Crystal & Symmetry & System & Method & Remark & Result \\
\hline
Ge$_{3}$Bi$_{2}$Te$_{6}$ & P1 & substitutional Sb on the Ge site (Sb$_\text{Ge}$) (site 3 of 3), on 1 of 9 sublattice sites & v2-sregTM & doubtful & density of states within about 0.4 eV of the Fermi level 0.409 states/eV per atom \\
Ga6PSb5 & P3m1 & neutral Sb vacancy (site 1 of 5), 36-atom cell, from the pure elements & r2SCAN meta-GGA & doubtful & defect formation energy 3.05 eV \\
Hf$_{2}$ZrCo$_{9}$ & C2/m & neutral vacancy on the Hf sublattice (V$_\text{Hf}$), 36-atom simulation cell, with respect to the elemental phases & r2SCAN meta-GGA & doubtful & defect formation energy 2.53 eV \\
InAl2NAs2 & I-4m2 & neutral As vacancy, 30-atom cell, from the pure elements & DFT-LDA & doubtful: it includes the strain energy of another functional's geometry & defect formation energy 1.33 eV \\
AgCu$_{2}$ & P-3m1 & substitutional Cd on the Ag site (Cd$_\text{Ag}$), on 1 of 9 sublattice sites & DFT (PBEsol) & - & substitution energy -0.02 eV \\
ZrIr$_{3}$B$_{4}$ & P6$_{3}$/m & substitutional O on the B site (O$_\text{B}$) (6-fold site), on 1 of 16 sublattice sites & HSE06 hybrid DFT & - & substitution energy 0.88 eV \\
Ca$_{3}$As$_{2}$P & P-62m & - & DFT-LDA & - & calculated band gap 0.00 eV \\
AuCu2Zn & P4/mmm & Li substituting for Zn, 1 in 8 & PET-OMAD-S (machine-learned potential) & - & substitution energy -0.26 eV \\
KCdSbCl$_{6}$ & P312 & - & r2SCAN meta-GGA & doubtful & mean electron mass 1.19 electron masses \\
Sc$_{2}$AgGa & P4/mmm & neutral vacancy on the Ga sublattice (V$_\text{Ga}$), 32-atom simulation cell, with respect to the elemental phases & PET-MAD-S 1.6 (machine-learned potential) & - & defect formation energy 1.55 eV \\
MgLaCu & P-62m & neutral vacancy on the La sublattice (V$_\text{La}$), 27-atom simulation cell, with respect to the elemental phases & HSE06 hybrid DFT & doubtful: it includes the strain energy of another functional's geometry & defect formation energy 2.29 eV \\
La$_{2}$CoNiN & P4/mmm & neutral vacancy on the N sublattice (V$_\text{N}$), 30-atom simulation cell, with respect to the elemental phases & r2SCAN meta-GGA & - & defect formation energy 3.81 eV \\
Nb$_{2}$MoSe$_{2}$Te$_{4}$ & P3m1 & substitutional P on the Se site (P$_\text{Se}$) (site 2 of 2), 25% P doping & DFT-LDA & - & density of states within about 0.4 eV of the Fermi level 0.617 states/eV per atom \\
Ni$_{5}$Cu$_{6}$ & C2/m & - & AM05 & - & density of states within about 0.4 eV of the Fermi level 1.219 states/eV per atom \\
Fe5Ir & Cmmm & (100) surface, 4.0 Å film & r2SCAN meta-GGA & - & work function 4.86 eV \\
In$_{3}$AlAs$_{3}$Sb & Pm & - & GW (G0W0 from r2SCAN) & - & calculated widest gap near the Fermi level 0.451 eV; calculated gap between filled and empty levels 0.451 eV \\